DFT results

Task: estimate the r2SCAN+rVV10 result for brittle cleavage parallel to the (10-10) crystallographic plane of hafnium disulfide (HfS2) (P-3m1) (1T polytype, cleaved between atomic planes 1.05 Å apart, S-terminated on both sides) (remark: not checked against measurements).
Answer: rigid W_sep (both faces together, unrelaxed) 2.34 J/m², critical cleavage stress σ_c for rigid separation 16.2 GPa, critical opening δ_c at peak cohesive stress 0.53 angstrom and rigid separation energy per cut bond 1.56 eV

Task: estimate the PBEsol on rescaled r2SCAN geometries result for brittle cleavage parallel to the (211) crystallographic plane of scandium nitride (ScN) (Fm-3m) (interlayer spacing 0.92 Å at the cut, mixed Sc/N termination on both faces) (remark: not checked against measurements).
Answer: rigid W_sep (both faces together, unrelaxed) 9.17 J/m² and peak cohesive stress in unrelaxed cleavage, approximated by the stress at r2SCAN's peak-stress opening 52.1 GPa

Task: estimate the PBEsol on rescaled r2SCAN geometries result for cleavage on the (111) plane of HfC (Fm-3m) (cut between atomic planes 1.34 Å apart, with Hf outermost on one side and C on the other) (remark: not checked against measurements; may be of another magnetic state).
Answer: rigid W_sep (both faces together, unrelaxed) 11.72 J/m² and peak cohesive stress in unrelaxed cleavage, approximated by the stress at r2SCAN's peak-stress opening 72.4 GPa

Task: estimate the r²SCAN result for brittle cleavage parallel to the (111) crystallographic plane of aluminum antimonide (AlSb) (F-43m) (interlayer spacing 2.67 Å at the cut, Al termination on one face and Sb on the other) (remark: not checked against measurements; may depend on the slab's thickness).
Answer: rigid W_sep (both faces together, unrelaxed) 2.22 J/m² and rigid separation energy per cut bond 2.28 eV